Task: estimate the RPBE on r2SCAN geometries result for one impact of a neutral 25 eV Ar atom on bare amorphous Al2O3 (incident along the normal, on a line that passes 0.83 Å from O 1.5 Å below the top and 1.21 Å from Al 1.9 Å below the top, slab at 0 K, at the moment of the greatest force on the projectile) (remark: not checked against measurements; one trajectory, not a mean; a learned potential made the glass).
Answer: E_pot − E_pot(slab at rest, projectile at ∞) 9.26 eV

Task: estimate the HISS result for boron substituting for carbon with added hydrogen close to the interface of SiO₂ with the (0001) and (000-1) faces of 4H-SiC (3.8 Å into the 4H-SiC from interface 1, the Si face, (0001), of 4H-SiC against SiO2) (remark: one site in one model; one charge is only metastable; the same calculation in HSE06 missed its lab check).
Answer: Fermi level above the 4H-SiC VBM at which charge states 0 and -1 have equal formation energy 3.93 eV